Simulation summary

Q: What does M11-L give for ScHI₂ [R3m, no. 160] (+1.5% shear strain between [1-100] and [0001]) (remark: doubtful: the result may have an error that comes from the set-up or the analysis)?
A: The conduction-band effective mass is 1.42 m_e.

Q: What does DFT-PBEsol give for CsAcSe₂ [P6₃/mmc, no. 194]?
A: The conduction-band effective mass is 0.53 m_e.

Q: What does HSE06+D3(BJ) give for Au2N2C2SO [Pm]?
A: The conduction-band effective mass is 0.84 m_e.

Task: estimate the DFT (LDA) result for GeIBr₂ [C2/m, no. 12] (at 3 GPa).
Answer: conduction-band effective mass 0.63 m_e

Q: What does rMS-RPBEl give for Y₃Ta₂N₅O₂ [I4/mmm, no. 139]?
A: The conduction-band effective mass is 0.14 m_e.

Task: estimate the DFT-HSE06 result for Sr₂CaNBi [P4/mmm, no. 123].
Answer: conduction-band effective mass 0.12 m_e

Q: What does optB86b-vdW give for LiPbCoH6 [P3m1]?
A: The conduction-band effective mass is 1.15 m_e.

Q: What does DFT-HSE06 give for Ga₄BP₅ [R3m, no. 160]?
A: The conduction-band effective mass is 0.24 m_e.

Q: What does rVV10 give for C₁₆H₄F₁₀N₄ [P1̄, no. 2] (at 1 GPa)?
A: The conduction-band effective mass is 2.83 m_e.

Task: estimate the TASK result for NaCaCoH₆ [F4̄3m, no. 216].
Answer: conduction-band effective mass 0.79 m_e

Q: What does DFT (LDA) give for Al₂Se₅ [C2/m, no. 12] (at 3 GPa)?
A: The conduction-band effective mass is 0.21 m_e.

Q: What does AM05 give for GeSiO4 [P-421m] (-0.8% biaxial strain in the (001) plane)?
A: The conduction-band effective mass is 0.37 m_e.